α-NaAsF6, electron carriers
functional: r2SCAN + SOC
thermopower S with 1e+18 carriers/cm³ at 300 K: -487 μV K⁻¹
thermopower S with 1e+19 carriers/cm³ at 300 K: -291 μV K⁻¹
thermopower S with 1e+20 carriers/cm³ at 300 K: -119 μV K⁻¹
thermopower S with 1e+21 carriers/cm³ at 300 K: -30 μV K⁻¹

TaAg3Te2Se2 (Cmm2, orthorhombic), hole transport
functional: r2SCAN + SOC
thermopower S with 1e+18 carriers/cm³ at 300 K: 411 μV K⁻¹
thermopower S with 1e+19 carriers/cm³ at 300 K: 220 μV K⁻¹
thermopower S with 1e+20 carriers/cm³ at 300 K: 83 μV K⁻¹
thermopower S with 1e+21 carriers/cm³ at 300 K: 49 μV K⁻¹

Sc2O2S (P-3m1, trigonal), hole transport
functional: HSE06 + SOC
thermopower S with 1e+18 carriers/cm³ at 300 K: 578 μV K⁻¹
thermopower S with 1e+19 carriers/cm³ at 300 K: 382 μV K⁻¹
thermopower S with 1e+20 carriers/cm³ at 300 K: 202 μV K⁻¹
thermopower S with 1e+21 carriers/cm³ at 300 K: 57 μV K⁻¹

ordered Hf0.5Ti0.5O2 (P2/c, monoclinic), electron carriers
functional: HSE06 + SOC
thermopower S with 1e+18 carriers/cm³ at 300 K: -702 μV K⁻¹
thermopower S with 1e+19 carriers/cm³ at 300 K: -504 μV K⁻¹
thermopower S with 1e+20 carriers/cm³ at 300 K: -308 μV K⁻¹
thermopower S with 1e+21 carriers/cm³ at 300 K: -137 μV K⁻¹